## InVO4 (space group I41/a)
HSE06 hybrid DFT results
calculated minimum direct band gap: 3.27 eV

## (110) tetragonal CuCaLi3Te3 surface (space group I-4m2, No. 119)
r2SCAN+rVV10 results
specific surface energy: 0.52 J/m^2

## RhAs4 (space group C2/m)
r2SCAN+rVV10 results
ρ: 6.51 g/cc
energy relative to the most stable decomposition products: 44 meV atom⁻¹
crystal binding energy relative to isolated atoms: 3.97 eV atom⁻¹
Fermi-level density of states: 0.01 per eV per atom

## A15 Nb3Sb
r2SCAN meta-GGA results
shear elastic modulus: 87 GPa
elastic modulus: 225 GPa

## Ba3SrTi2Re2O12 (space group Pn-3m)
r2SCAN meta-GGA results
ρ: 7.54 g/cc
energy relative to the most stable decomposition products: 19 meV atom⁻¹
crystal binding energy relative to isolated atoms: 6.20 eV atom⁻¹

## Ni2Pd13 (space group P-1), (11-2) surface
r2SCAN meta-GGA results
specific surface energy: 1.53 J/m^2

## Ba2Ir2S5 (space group P-1)
r2SCAN meta-GGA results
ρ: 5.85 g/cc
energy relative to the most stable decomposition products: 99 meV atom⁻¹
crystal binding energy relative to isolated atoms: 4.95 eV atom⁻¹

## triclinic CaSi2B2O8 (space group P-1, No. 2)
r2SCAN meta-GGA results
ρ: 3.77 g/cc
energy relative to the most stable decomposition products: 159 meV atom⁻¹
crystal binding energy relative to isolated atoms: 6.41 eV atom⁻¹
experimental value: CaSi2B2O8 (danburite, Pnma): density 3 g/cm³ (single crystal)

## monoclinic IrAuSe4 (space group P2/m, No. 10), spin polarization neglected
r2SCAN+rVV10 results
formation energy from the elements: -0.29 eV atom⁻¹

## hexagonal In4Fe3MnO12 (space group P-6m2, No. 187)
r2SCAN+U results
formation energy from the elements: -1.85 eV atom⁻¹

## triclinic GaZnYO4 (space group P-1, No. 2)
r2SCAN meta-GGA results
ρ: 5.56 g/cc
energy relative to the most stable decomposition products: 36 meV atom⁻¹
crystal binding energy relative to isolated atoms: 5.42 eV atom⁻¹

## LiGeTe2 (space group P-1)
DD-r2SCANH with spin-orbit coupling results
DD-r²SCANH E_g(min. direct) − E_g(fundamental): 0.28 eV